[PBEsol ΔSCF on HSE06 geometries] HfO2 on Al2O3 (both amorphous), Hf atom (bonded to 7 O at 2.05 to 2.37 Å; 2.9 Å from the defect's centre; 3.1 Å into the amorphous HfO2 from the interface) at an O vacancy (charge +1; spin moment 1 μB; 1.7 Å into the amorphous HfO2 from the interface) in a stack (remark: atoms' shifts narrowly missed their lab check; one small model of the interface; includes a wider rearrangement of the stack; the carrier is trapped on other atoms nearby; includes a move of the unpaired electrons, which photoemission may not show; the frozen core made Hf's shifts 21% too large in test molecules): ΔBE(Hf 4f), final-state component, w.r.t. avg. BE inside defect-free a-HfO2 = -0.23 eV